At the rev-vdW-DF2 level, (CH3)3CNH2 adsorbate on Ru(0001) predosed with 1.3 hfac per square nanometre (1.59 nm² cell, hfac: hexafluoroacetylacetonate) shows a shortest bond from adsorbate N to surface Ru of 2.20 Å, a longest C-C bond length within the adsorbate of 1.54 Å and a C-N bond length within the adsorbate of 1.50 Å.